Calculated properties

GW (G₀W₀@HSE06) predicts that CaHLi2P (Cmcm, No. 63) (on the lattice of Li2SrPH) has a calculated band gap of 2.48 eV.